{"formula": "oxygen-vacancy–sulfur complex near the interface of an amorphous HfO2 film on amorphous In2O3", "case": "0.0 Å into the amorphous HfO2 from interface 1", "xc": "TASK", "remark": "one site in one model; a metastable level in HSE06; the glass itself may hold the carrier; the defect moves or rebonds away from this site; includes a wider rearrangement of the stack; an unsure charge correction; its depth differs with its charge; the same calculation in HSE06 missed its lab check", "thermodynamic charge-state transition energy (+6/+5) measured from the valence band top of amorphous In2O3 [eV]": 1.86}